Calculated properties

compound & system & functional & remark & activation barrier from the separately adsorbed reactants [eV] \\
\hline
reaction CH3C(O)2CHC(CH3)O* + O* → CH3C(O)2CHC(CH2)O* + OH* on the Mo(111) surface & - & optB88-vdW//rev-vdW-DF2 & the same calculation in rev-vdW-DF2 missed its lab check & 0.60 \\
reaction Ru(C6H6)(chd)* + O* → Ru(C6H6)* + cyclo[CH(O)CH2CH2CHCHCH]* on Ru(10-15) & chd: 1,3-cyclohexadiene & RPBE//rev-vdW-DF2 & only an estimate, as no saddle converged & 1.81 \\